First-principles data

crystal; case; method; remark; distance from N to the nearest Zr [Å]
interstitial N atom beneath the ZrSi2(021) surface with Si termination; axes c < a < b, 1.6 N atoms/nm², most stable site up to 2.58 Å deep; rev-vdW-DF2; a host atom moved far off its site; 2.43